DFT results

| formula | space group | system | theory | result | experiment |
|---|---|---|---|---|---|
| K$_2$Ag$_2$SeTe | No. 99 | +2% biaxial (001) strain at constant perpendicular cell length | HSE06 | calculated smallest direct gap 1.216 eV | - |
| Pt2Pd2GeSi3 | Pm | +1.5% shear strain between [100] and [010] | MACE-MPA-0 (machine-learned potential) | E$_{strain}$ 0.660 meV atom⁻¹; shearing stress (τ) 0.917 GPa | - |
| lanthanum manganite | No. 221 | at a pressure of 12 GPa | vdW-DF-cx | N(E) within ~0.2 eV of E$_F$ 0.246 states/eV per atom; spin polarization near the Fermi level -27.71 %; highest spin moment of any atom 2.976 μ_B | LaMnO3 (Pnma) at ambient pressure: ordered moment = 3.7 μB (for Mn) |
| Ba$_3$ZrHf$_2$O$_9$ | No. 123 | +1% isotropic strain within the (001) plane | HSE06@PBE | calculated smallest direct gap 5.341 eV | - |
| B$_5$N$_2$P$_3$ | No. 44 | - | GFN1-xTB (tight binding) | lowest optical-branch frequency at the BZ center (negative for an imaginary mode) 234.6 1/cm | - |
| Co$_2$Pt$_2$SiGe | No. 156 | - | SCAN | net magnetization 0.4 Bohr magnetons per atom | - |
| Hf$_2$ZrTiO$_8$ | No. 121 | - | PBE | unit-cell edge length a 5.045 Å; length of lattice vector c 10.51 Å; volumetric mass density 7.745 g/cm³; average distance from each atom to its closest neighbor 1.983 Å; shortest Hf–neighbor distance in the first coordination shell 2.047 Å; longest Hf–X distance (X = first-shell neighbor) 2.047 Å | - |
| BaMgC2O6 | R-3c | - | PBEsol | calculated electronic band gap 4.5 eV | - |